DFT results

compound; space group; functional; calculated bandgap energy [eV]
TaTl2CsSe4; I-42m; HSE; 3.00